First-principles data

Within RPBE//rev-vdW-DF2, the reaction Rh(CH3)Cl2* → RhCl2* + CH3* on Rh(111) is found to have an activation barrier from the adsorbed reactant of 0.49 eV.
the H-transfer step from adsorbed CH2NH to the Mo(111) surface, CH2NH* → CH2N* + H* was studied in optB88-vdW//rev-vdW-DF2 (remark: the same calculation in rev-vdW-DF2 missed its lab check), where its activation barrier from the adsorbed reactant equals 1.13 eV and its energy of the transition state relative to the gas-phase reactant equals -1.21 eV.
Within r2SCAN+rVV10//rev-vdW-DF2, the reaction HCOOH* → COOH* + H* on Ir(111) (remark: the same calculation in rev-vdW-DF2 missed its lab check) is found to have an activation barrier from the adsorbed reactant of 0.65 eV and an energy of the transition state relative to the gas-phase reactant of -0.31 eV.
the H-transfer step from adsorbed CH3CHC(O)CHC to the Ru(0001) surface, CH3CHC(O)CHC* → CH2CHC(O)CHC* + H* was studied in r2SCAN+rVV10//rev-vdW-DF2 (remark: the same calculation in rev-vdW-DF2 missed its lab check), where its activation barrier from the adsorbed reactant equals 0.39 eV.
CH2CH(ads) → CH2C(ads) + H(ads) on CoSi(100) with mixed Co/Si termination was studied in optB88-vdW//rev-vdW-DF2 (remark: the same calculation in rev-vdW-DF2 missed its lab check), where its activation barrier from the adsorbed reactant equals 1.27 eV.
Within rev-vdW-DF2, SiBr2Cl* → SiBr2* + Cl* on the Si-terminated tetragonal MoSi2(112) surface (remark: this method missed its lab check; the saddle has no imaginary mode on a rigid slab) is found to have an activation barrier from the adsorbed reactant of 0.19 eV.
Within optB88-vdW//rev-vdW-DF2, CH2NH* → CH2* + NH* on Si-terminated C54-TiSi2(111) (remark: the same calculation in rev-vdW-DF2 missed its lab check) is found to have an activation barrier from the adsorbed reactant of 1.14 eV and an energy of the transition state relative to the gas-phase reactant of -0.57 eV.
Within rev-vdW-DF2, the O-transfer step from adsorbed CF2O to the W(110) surface, CF2O* → CF2* + O* (remark: this method missed its lab check) is found to have an activation barrier from the adsorbed reactant of 0.03 eV and an energy of the transition state relative to the gas-phase reactant of -1.28 eV.
the reaction SiClOC(CH3)(CHC(CH3)(O))* → acac* + SiCl* on Ni/Si-terminated NiSi(111) (acac: acetylacetonate) was studied in optB88-vdW//rev-vdW-DF2 (remark: the same calculation in rev-vdW-DF2 missed its lab check; the barrier may be too low, as DFT didn't follow the whole path), where its activation barrier from the adsorbed reactant equals 0.62 eV.
Within rev-vdW-DF2, the reaction Al(EtCp)I* → AlI* + (EtCp)* on Al/Co-terminated CoAl(110) (remark: this method missed its lab check) is found to have an activation barrier from the adsorbed reactant of 0.52 eV.
Within rev-vdW-DF2, surface decomposition of MoOBr* to MoBr* + O* on the Si termination of Mo3Si(110) (remark: this method missed its lab check) is found to have an activation barrier from the adsorbed reactant of 0.88 eV.
the dissociation of adsorbed CCHCHCHCC into adsorbed CHCHCHC and C2 on the Al-terminated Al3Ti(110) surface was studied in optB88-vdW//rev-vdW-DF2 (remark: the same calculation in rev-vdW-DF2 missed its lab check; the barrier may be too low, as DFT didn't follow the whole path), where its activation barrier from the adsorbed reactant equals 0.95 eV.
the reaction Ni(CH3C(O)CHC(CH2)O)* → Ni* + CH3C(O)CHC(CH2)O* on Si-terminated NiSi2(111) was studied in r2SCAN+rVV10//rev-vdW-DF2 (remark: the same calculation in rev-vdW-DF2 missed its lab check; the saddle has no imaginary mode on a rigid slab; the surface itself rearranges; the barrier may be too low, as DFT didn't follow the whole path; an earlier saddle may be higher), where its activation barrier from the adsorbed reactant equals 1.01 eV.
C2H5* → CH3* + CH2* on Al/Rh-terminated RhAl(110) was studied in r2SCAN+rVV10//rev-vdW-DF2 (remark: the same calculation in rev-vdW-DF2 missed its lab check), where its activation barrier from the adsorbed reactant equals 1.28 eV.
Within RPBE//rev-vdW-DF2, the reaction MoCp2* → Mo(Cp)* + (Cp)* on Mo/N-terminated β-Mo2N(001) is found to have an activation barrier from the adsorbed reactant of 0.58 eV.
Within optB88-vdW//rev-vdW-DF2, the reaction CCHNC* → CHC* + CN* on Ni(111) (remark: the same calculation in rev-vdW-DF2 missed its lab check) is found to have an activation barrier from the adsorbed reactant of 1.10 eV.
Within rev-vdW-DF2, CH3C(C)CH* → CH3CCH* + C* on Al/Ni-terminated NiAl(110) (remark: this method missed its lab check) is found to have an activation barrier from the adsorbed reactant of 1.00 eV.
the elementary step cyclo[CCCCHCHCH]* ⟶ CCHCHCHCC* on the Al-terminated (100) facet of RuAl was studied in RPBE//rev-vdW-DF2 (remark: only an estimate, as no saddle converged), where its activation barrier from the adsorbed reactant equals 2.41 eV.
Ti(NH)Cl(ads) → TiNCl(ads) + H(ads) on TiN(100) with mixed N/Ti termination was studied in rev-vdW-DF2 (remark: this method missed its lab check; the barrier may be too low, as DFT didn't follow the whole path; the top lies below the separated reactants or products), where its activation barrier from the adsorbed reactant equals 0.96 eV.
SiFI2* dissociation to SiI2* + F* over the Ru/Si-terminated CsCl-type RuSi(110) slab was studied in RPBE//rev-vdW-DF2, where its activation barrier from the adsorbed reactant equals 1.18 eV.
the surface reaction SiH2N(C(CH3)(NCH(CH3)2))(CH(CH3)2)(ads) → SiHN(C(CH3)(NCH(CH3)2))(CH(CH3)2)(ads) + H(ads) on Cu(111) was studied in RPBE//rev-vdW-DF2, where its activation barrier from the adsorbed reactant equals 0.73 eV.